Computed values

1. orthorhombic LiCaSb (Pnma): HSE06 with spin-orbit coupling excess of the least direct gap over the band gap by HSE06 with spin-orbit coupling 0.00 eV, narrowing of HSE06's band gap by spin-orbit coupling 0.16 eV
2. tetragonal Bi3O2Se3 (I4/mmm): HSE06 with spin-orbit coupling excess of the least direct gap over the band gap by HSE06 with spin-orbit coupling 0.00 eV, narrowing of HSE06's band gap by spin-orbit coupling 0.51 eV
3. HfTeSe (P21/m): HSE06 with spin-orbit coupling excess of the least direct gap over the band gap by HSE06 with spin-orbit coupling 0.27 eV, narrowing of HSE06's band gap by spin-orbit coupling 0.20 eV
4. tetragonal Ga2SiS (P-4m2): HSE06 with spin-orbit coupling excess of the least direct gap over the band gap by HSE06 with spin-orbit coupling 0.06 eV, narrowing of HSE06's band gap by spin-orbit coupling 0.01 eV